Simulation summary

When TaAlN2 (P3m1) is calculated with DFT (PBEsol), the formation energy is -0.96 eV per atom.

When InBNSb (R3m) is calculated with DFT (PBEsol), the formation energy is 0.09 eV per atom.

We ran DFT (PBEsol) on Sn3SiO8 (Immm) and found that its formation energy is -1.95 eV per atom.

We ran PET-MAD-S 1.6 (machine-learned potential) on SnGaAg (R3m) and found that its formation energy is 0.18 eV per atom.

When B2NP (P3m1) is calculated with DFT (PBEsol), the formation energy is -0.34 eV per atom.

We ran PET-OMAD-S (machine-learned potential) on TiTaC (P3m1) and found that its formation energy is -0.71 eV per atom.

When NiRuWTi (F-43m) is calculated with DFT (PBEsol), the formation energy is -0.09 eV per atom.

When GaBP2 (P-4m2) is calculated with SevenNet-l3i5 (machine-learned potential), the formation energy is -0.27 eV per atom.